compound, case, theory, remark, result
an isolated pair of neutral Ge and Xe atoms, "lowest electronic state found, head-on collision, by centre-of-mass energy", scalar-relativistic MP2, not checked against measurements, distance of closest approach (at 1 eV) 2.374 Å; distance of closest approach (at 3 eV) 2.117 Å; distance of closest approach (at 10 eV) 1.802 Å; distance of closest approach (at 30 eV) 1.501 Å; distance of closest approach (at 100 eV) 1.173 Å; distance of closest approach (at 300 eV) 0.911 Å
an isolated pair of neutral N and La atoms, "lowest electronic state found, head-on collision, by centre-of-mass energy", scalar-relativistic CCSD(T), not checked against measurements, distance of closest approach (at 1000 eV) 0.4594 Å; distance of closest approach (at 3000 eV) 0.297 Å
isolated neutral Ca–Nb diatomic system, "lowest-energy electronic solution found, head-on encounter, energy as ECM", scalar-relativistic LDA, not checked against measurements, distance of closest approach (at 1 eV) 1.855 Å; distance of closest approach (at 3 eV) 1.728 Å; distance of closest approach (at 10 eV) 1.539 Å; distance of closest approach (at 30 eV) 1.316 Å; distance of closest approach (at 100 eV) 1.043 Å; distance of closest approach (at 300 eV) 0.807 Å
isolated neutral B–Rh diatomic system, "lowest-energy electronic solution found, head-on encounter, energy as ECM", scalar-relativistic LDA, not checked against measurements, distance of closest approach (at 1 eV) 1.218 Å; distance of closest approach (at 3 eV) 1.184 Å; distance of closest approach (at 10 eV) 1.099 Å; distance of closest approach (at 30 eV) 0.965 Å; distance of closest approach (at 100 eV) 0.776 Å; distance of closest approach (at 300 eV) 0.579 Å
isolated neutral K–Kr diatomic system, "lowest-energy electronic solution found, head-on encounter, energy as ECM", scalar-relativistic r2SCAN, not checked against measurements, distance of closest approach (at 1000 eV) 0.542 Å; distance of closest approach (at 3000 eV) 0.3693 Å
pair of neutral He atoms in vacuum, "lowest-energy electronic solution found, head-on encounter, energy as ECM", scalar-relativistic MP2, the same calculation in r2SCAN missed its lab check on noble gases' repulsion below 80 eV, distance of closest approach (at 1 eV) 1.334 Å; distance of closest approach (at 3 eV) 1.070 Å; distance of closest approach (at 10 eV) 0.768 Å; distance of closest approach (at 30 eV) 0.479 Å; distance of closest approach (at 100 eV) 0.2318 Å; distance of closest approach (at 300 eV) 0.1157 Å
isolated neutral C–Co diatomic system, "lowest-energy electronic solution found, head-on encounter, energy as ECM", scalar-relativistic Hartree-Fock, not checked against measurements, distance of closest approach (at 3000 eV) 0.2098 Å
isolated neutral Se–Xe diatomic system, "lowest-energy electronic solution found, head-on encounter, energy as ECM", scalar-relativistic r2SCAN, not checked against measurements, distance of closest approach (at 1000 eV) 0.681 Å; distance of closest approach (at 3000 eV) 0.4781 Å
isolated neutral Al–Cu diatomic system, "lowest-energy electronic solution found, head-on encounter, energy as ECM", scalar-relativistic LDA, not checked against measurements, distance of closest approach (at 1000 eV) 0.4506 Å; distance of closest approach (at 3000 eV) 0.2991 Å
an isolated pair of neutral Al and Sr atoms, "lowest electronic state found, head-on collision, by centre-of-mass energy", scalar-relativistic LDA, not checked against measurements, distance of closest approach (at 1000 eV) 0.504 Å; distance of closest approach (at 3000 eV) 0.3289 Å
isolated neutral Mg–Pb diatomic system, "lowest-energy electronic solution found, head-on encounter, energy as ECM", scalar-relativistic Hartree-Fock, not checked against measurements, distance of closest approach (at 300 eV) 0.814 Å; distance of closest approach (at 1000 eV) 0.567 Å; distance of closest approach (at 3000 eV) 0.3922 Å
an isolated pair of neutral Rh and W atoms, "lowest electronic state found, head-on collision, by centre-of-mass energy", scalar-relativistic Hartree-Fock, not checked against measurements, distance of closest approach (at 300 eV) 0.949 Å; distance of closest approach (at 1000 eV) 0.721 Å; distance of closest approach (at 3000 eV) 0.531 Å
isolated neutral Ti–Co diatomic system, "lowest-energy electronic solution found, head-on encounter, energy as ECM", scalar-relativistic r2SCAN, not checked against measurements, distance of closest approach (at 300 eV) 0.691 Å; distance of closest approach (at 1000 eV) 0.509 Å; distance of closest approach (at 3000 eV) 0.3448 Å
isolated neutral Zr–Sn diatomic system, "lowest-energy electronic solution found, head-on encounter, energy as ECM", scalar-relativistic ωB97M-V, not checked against measurements, distance of closest approach (at 1 eV) 2.107 Å; distance of closest approach (at 3 eV) 1.991 Å; distance of closest approach (at 10 eV) 1.779 Å; distance of closest approach (at 30 eV) 1.520 Å; distance of closest approach (at 100 eV) 1.212 Å; distance of closest approach (at 300 eV) 0.943 Å
isolated neutral Mn–Co diatomic system, "lowest-energy electronic solution found, head-on encounter, energy as ECM", scalar-relativistic LDA, not checked against measurements, distance of closest approach (at 1 eV) 1.448 Å; distance of closest approach (at 3 eV) 1.388 Å; distance of closest approach (at 10 eV) 1.257 Å; distance of closest approach (at 30 eV) 1.098 Å; distance of closest approach (at 100 eV) 0.896 Å; distance of closest approach (at 300 eV) 0.701 Å
isolated neutral Ag–Ta diatomic system, "lowest-energy electronic solution found, head-on encounter, energy as ECM", scalar-relativistic PBE0, "not checked against measurements; lacks spin-orbit coupling, which matters here", distance of closest approach (at 1 eV) 2.058 Å; distance of closest approach (at 3 eV) 1.926 Å; distance of closest approach (at 10 eV) 1.700 Å; distance of closest approach (at 30 eV) 1.459 Å; distance of closest approach (at 100 eV) 1.191 Å
isolated neutral Ne–Cr diatomic system, "lowest-energy electronic solution found, head-on encounter, energy as ECM", scalar-relativistic PBE0, not checked against measurements, distance of closest approach (at 1 eV) 1.955 Å; distance of closest approach (at 3 eV) 1.652 Å; distance of closest approach (at 10 eV) 1.345 Å; distance of closest approach (at 30 eV) 1.103 Å; distance of closest approach (at 100 eV) 0.814 Å; distance of closest approach (at 300 eV) 0.586 Å
isolated neutral S–Hf diatomic system, "lowest-energy electronic solution found, head-on encounter, energy as ECM", scalar-relativistic PBE0, "not checked against measurements; lacks spin-orbit coupling, which matters here", distance of closest approach (at 1 eV) 1.657 Å; distance of closest approach (at 3 eV) 1.612 Å; distance of closest approach (at 10 eV) 1.496 Å; distance of closest approach (at 30 eV) 1.313 Å; distance of closest approach (at 100 eV) 1.045 Å; distance of closest approach (at 300 eV) 0.809 Å
isolated neutral Cd–Cs diatomic system, "lowest-energy electronic solution found, head-on encounter, energy as ECM", scalar-relativistic LDA, not checked against measurements, distance of closest approach (at 1 eV) 2.692 Å; distance of closest approach (at 3 eV) 2.303 Å; distance of closest approach (at 10 eV) 1.904 Å; distance of closest approach (at 30 eV) 1.576 Å; distance of closest approach (at 100 eV) 1.253 Å; distance of closest approach (at 300 eV) 0.996 Å
isolated neutral Ga–W diatomic system, "lowest-energy electronic solution found, head-on encounter, energy as ECM", scalar-relativistic Hartree-Fock, "not checked against measurements; lacks spin-orbit coupling, which matters here", distance of closest approach (at 1 eV) 2.194 Å; distance of closest approach (at 3 eV) 1.989 Å; distance of closest approach (at 10 eV) 1.703 Å; distance of closest approach (at 30 eV) 1.421 Å; distance of closest approach (at 100 eV) 1.127 Å
isolated neutral Cu–Nb diatomic system, "lowest-energy electronic solution found, head-on encounter, energy as ECM", scalar-relativistic Hartree-Fock, not checked against measurements, distance of closest approach (at 3000 eV) 0.4258 Å
isolated neutral Cl–Au diatomic system, "lowest-energy electronic solution found, head-on encounter, energy as ECM", scalar-relativistic PBE0, not checked against measurements, distance of closest approach (at 1 eV) 1.737 Å; distance of closest approach (at 3 eV) 1.669 Å; distance of closest approach (at 10 eV) 1.522 Å; distance of closest approach (at 30 eV) 1.324 Å; distance of closest approach (at 100 eV) 1.069 Å; distance of closest approach (at 300 eV) 0.843 Å
isolated neutral H–Pb diatomic system, "lowest-energy electronic solution found, head-on encounter, energy as ECM", scalar-relativistic r2SCAN, "not checked against measurements; lacks spin-orbit coupling, which matters here", distance of closest approach (at 1 eV) 1.283 Å; distance of closest approach (at 3 eV) 1.194 Å; distance of closest approach (at 10 eV) 1.020 Å; distance of closest approach (at 30 eV) 0.804 Å; distance of closest approach (at 100 eV) 0.567 Å
isolated neutral Be–Sr diatomic system, "lowest-energy electronic solution found, head-on encounter, energy as ECM", scalar-relativistic PBE0, not checked against measurements, distance of closest approach (at 1 eV) 2.337 Å; distance of closest approach (at 3 eV) 1.895 Å; distance of closest approach (at 10 eV) 1.408 Å; distance of closest approach (at 30 eV) 1.090 Å; distance of closest approach (at 100 eV) 0.787 Å; distance of closest approach (at 300 eV) 0.543 Å